Crystal & Symmetry & Case & Theory & Remark & Result & measured \\
\hline
HfZrCo2Zn & Imm2 & +1.5% uniaxial strain along [010] & PBEsol & without LO-TO splitting & ω$_{max}$(Γ) 262 cm^-1 & - \\
Cs$_{5}$HBr$_{2}$F$_{2}$ & C2/m, #12 & - & PBEsol & - & Debye characteristic temperature from elastic data 127.7 K & - \\
VSi$_{2}$ & Fddd, #70 & -1% biaxial strain in the (100) plane & SevenNet-l3i5 (machine-learned potential) & - & minimum optical phonon frequency ω$_{min}$ at the Γ point (imaginary modes negative) 156.9 cm^-1 & - \\
β-Mg$_{2}$SiO$_{4}$ & - & - & SevenNet-l3i5 (machine-learned potential) & - & E$_{form}$ -2.77 eV atom⁻¹ & formation enthalpy = -2142 kJ/mol (β, 298 K) \\
Al$_{3}$BP$_{4}$ & P6$_{3}$mc, #186 & - & PET-OMat-S (machine-learned potential) & - & mean atomic volume 18.4 Å3/atom & - \\
Ti$_{3}$RhCo$_{2}$ & P4/mmm, #123 & - & PBEsol+SOC & - & magnetic moment 0.19 μB per atom & - \\
CaPb$_{2}$Te$_{3}$ & Immm, #71 & - & HLE17 & - & orientationally averaged effective hole mass (harmonic average) 0.226 m_0 & - \\
Cs$_{3}$K$_{2}$AgSb$_{2}$ & R-3m, #166 & - & PET-OMAD-S (machine-learned potential) & - & second-order elastic constant C$_{44}$ 5.75 GPa; Voigt-Reuss-Hill Poisson ratio ν$_{VRH}$ 0.258; v$_{L}$ (polycrystal) 2.425 km/s; speed of sound (shear waves, polycrystal) 1.385 km/s; Debye characteristic temperature from elastic data 134.1 K & - \\
Sn$_{3}$SSe$_{3}$Te$_{2}$ & P3m1, #156 & - & r2SCAN & - & N(E) within ~0.2 eV of E$_{F}$ 0.171 states/eV per atom & - \\
IrIn$_{2}$ & C2/m, #12 & - & HSE06 & - & calculated E$_{gap}$ 0.00 eV & - \\
ordered AlP$_{0.4}$As$_{0.6}$ & Cm, #8 & - & r2SCAN+D3(BJ)+SOC & doubtful: it includes the strain energy of another functional's geometry & E$_{form}$ -0.65 eV atom⁻¹ & - \\
Ca6MgCd3Ga2 & I4mm & - & HSE06 & - & mean atomic volume 27.8 Å3/atom & - \\
Pb$_{2}$Fe$_{2}$OS$_{2}$F$_{2}$ & I4/mmm, #139 & -1% biaxial strain in the (001) plane & r2SCAN & - & magnetic moment 0.89 μB per atom & - \\
MoCu2Ag & P4/mmm & - & optB88-vdW & - & N(E) within ~0.2 eV of E$_{F}$ 0.492 states/eV per atom; Fermi velocity averaged over the Fermi surface 5.443 10⁵ m/s & - \\
Sr$_{2}$Cr$_{3}$As$_{2}$O$_{2}$ & I-4m2, #119 & -1% biaxial strain in the (001) plane & HSEsol & - & mean atomic volume 16.4 Å3/atom & - \\
GaPV$_{2}$O$_{8}$ & C2/m, #12 & - & PBEsol & - & v$_{L}$ (polycrystal) 5.835 km/s; speed of sound (shear waves, polycrystal) 2.849 km/s; Debye characteristic temperature from elastic data 429.8 K & - \\